DFT results

Calculations on NbWMo4 in Cmmm with r2SCAN meta-GGA (remark: without LO-TO splitting) yield an ω_max(Γ) of 276 cm⁻¹.